{"formula": "barium hexafluoroplumbate", "sg": "R-3m, No. 166", "case": "oxygen atom occupying a fluorine lattice site (O_F), 2.08% O substitution", "xc": "DFT (PBEsol)", "cell spin magnetic moment [Bohr magnetons]": 1, "largest atomic spin magnetic moment [Bohr magnetons]": 0.847}
{"formula": "Sr2GeO4", "sg": "P21/c", "xc": "DD-RSH-CAM", "theoretical largest gap near EF [eV]": 7.489, "theoretical HOMO-LUMO energy gap ΔEHL [eV]": 7.489}
{"formula": "TaRuPd2", "sg": "P4/mmm, No. 123", "case": "iron atom occupying a ruthenium lattice site (Fe_Ru), 1 of 8 replaced", "xc": "DFT (PBEsol)", "DOS within ~0.4 eV of EF [states/eV per atom]": 0.631, "spin polarization around the Fermi energy [%]": -15.07, "cell spin magnetic moment [Bohr magnetons]": 2.863, "largest atomic spin magnetic moment [Bohr magnetons]": 2.379}
{"formula": "lithium niobate-type magnesium titanate(11-20) surface", "case": "5.1 Å thick layer", "xc": "HISS", "theoretical smallest direct gap [eV]": 5.827, "lab value": "bulk MgTiO3 (R-3): band gap = 3.7 eV (298 K)"}
{"formula": "Pu2Pt(0 1 0) surface", "sg": "Pnma, No. 62", "case": "8.2 Å thick layer", "xc": "MACE-MPA-0 (machine-learned potential)", "surface energy per unit area [J/m^2]": 0.96}
{"formula": "Ga2Al2NP3", "sg": "R3m, No. 160", "case": "neutral aluminum antisite on the phosphorus site (Al_P) (next to 3 Al and 1 Ga), 32 atoms/cell", "xc": "DFT (PBEsol)", "remark": "doubtful: the moment doesn't fit the electron count, so bands are partly filled on this k-mesh", "cell spin magnetic moment [Bohr magnetons]": 0.656, "largest atomic spin magnetic moment [Bohr magnetons]": 0.092}
{"formula": "Nb4TaAlMo2", "sg": "P4/mmm", "xc": "DFT (PBEsol)", "theoretical energy band gap [eV]": 0.00}
{"formula": "BaCa2Sn(0 0 1) surface", "sg": "Cmcm, No. 63", "case": "4.5 Å thick layer", "xc": "r2SCAN meta-GGA", "surface energy per unit area [J/m^2]": 0.58}
{"formula": "V2RhPt3(1 1 0) surface", "sg": "Pmm2, No. 25", "case": "6.6 Å thick layer", "xc": "HISS", "DOS within ~0.2 eV of EF [states/eV per atom]": 0.546}
{"formula": "Zr2CoS4", "sg": "Cm", "case": "P substituting for S (site 4 of 4), 25% P", "xc": "PBEsol+DMFT", "highest long-lived on-site d-electron moment in the paramagnetic (PM) phase [Bohr magnetons]": 1.755, "largest instantaneous d-shell magnetic moment [Bohr magnetons]": 1.931}
{"formula": "Ir3Rh5Co8", "sg": "P3m1, No. 156", "xc": "HISS", "remark": "doubtful: the cell isn't fully relaxed", "DOS within ~0.4 eV of EF [states/eV per atom]": 0.386, "spin polarization around the Fermi energy [%]": -16.82, "largest atomic spin magnetic moment [Bohr magnetons]": 2.503}
{"formula": "SrNbO3(1 0 0) surface", "sg": "Pnma, No. 62", "case": "8.5 Å thick layer", "xc": "SevenNet-0 (machine-learned potential)", "surface energy per unit area [J/m^2]": 0.91}
{"formula": "NbNi2Al", "sg": "P63/mmc, No. 194", "xc": "DFT (PBEsol)", "mean atomic volume [Å^3/atom]": 13.3}
{"formula": "RhAg2F8", "sg": "C2/m, No. 12", "xc": "DFT (PBEsol)", "length of lattice vector a [Å]": 9.656, "b-axis lattice constant [Å]": 7.426, "length of lattice vector c [Å]": 4.371, "volumetric mass density [g/cm³]": 4.993, "average nearest-neighbor distance [Å]": 1.992, "lattice parameter β (conventional cell) [°]": 92.72}
{"formula": "Ti2ZrMoSe3S5", "sg": "Cm", "xc": "rVV10", "heat of formation [eV/atom]": -1.15}
{"formula": "Hf2Ni4ZnGa(11-20) surface", "sg": "P-3m1, No. 164", "case": "10.1 Å thick layer", "xc": "DFT (PBEsol)", "work function Φ [eV]": 4.50}
{"formula": "TeP2O6ClF", "sg": "P3", "xc": "HSE06+D3", "remark": "doubtful: two programs disagree under rev-vdW-DF2", "hole effective mass (harmonic mean over directions) [m_e]": 2.517}
{"formula": "Ta5Nb3C8", "sg": "R-3m, No. 166", "case": "nitrogen atom occupying a carbon lattice site (N_C) (site 1 of 4), 4.17% N substitution", "xc": "DFT (PBEsol)", "DOS within ~0.4 eV of EF [states/eV per atom]": 0.331}
{"formula": "MgAg3Ga3", "case": "(10-11) film, around 13 Å in thickness, indices relative to the ordered structure's axes, outermost Ag exchanged for Li", "xc": "r2SCAN meta-GGA", "DOS within ~0.2 eV of EF [states/eV per atom]": 0.285}
{"formula": "CaNi2O5", "sg": "Cmcm, No. 63", "xc": "DFT-LDA", "remark": "not the ground state; doubtful: it includes the strain energy of another functional's geometry", "heat of formation [eV/atom]": -1.33}
{"formula": "HfPd5In4", "sg": "P4/mmm, No. 123", "xc": "HSE06 hybrid DFT", "DOS within ~0.2 eV of EF [states/eV per atom]": 0.274}
{"formula": "LaIrNi2", "sg": "R3m, No. 160", "case": "iron atom occupying an iridium lattice site (Fe_Ir), 1 of 8 replaced", "xc": "r2SCAN meta-GGA", "length of lattice vector a [Å]": 4.222, "length of lattice vector c [Å]": 14.58, "average distance from the dopant site to its 7 nearest neighbors [Å]": 2.483, "relative change in mean atomic volume [%]": -0.516}
{"formula": "Ru2CoNi3Al6", "sg": "P4mm", "case": "neutral Al-on-Ni antisite (next to 8 Al, 5 Ni and 1 Ru), 48-atom cell, from the pure elements", "xc": "BEEF-vdW", "remark": "doubtful: it includes the strain energy of another functional's geometry", "ΔEf [eV]": 1.75}
{"formula": "In5Ga2PSb6", "sg": "R3m, No. 160", "xc": "SevenNet-l3i5+D3(BJ) (machine-learned potential)", "single-crystal elastic constant C44 [GPa]": 12.44, "Hill-averaged Poisson ratio": 0.334, "Vickers hardness HV from an empirical formula [GPa]": 2.173}